crystal  space group  system  theory  result
Ti (titanium)  P6_3/mmc  free-standing wire, 0.87 nm across and running along [2-1-10],, 10 atoms per period  r²SCAN  N_broken/N_bulk for bonds no longer than 3.45 Å in the ideal cut 30 %; undercoordinated atom fraction (as cut, before relaxation) 80 %
SiC  F-43m  in shear on (110) along [1-10], other stresses relaxed  r²SCAN  relative volume change at 1.4% shear strain 0.0 %; relative volume change at 3.5% shear strain 0.0 %; relative volume change at 7% shear strain -0.1 %; relative volume change at 10.5% shear strain -0.3 %; relative volume change at 14% shear strain -0.5 %; relative volume change at 17.5% shear strain -0.8 %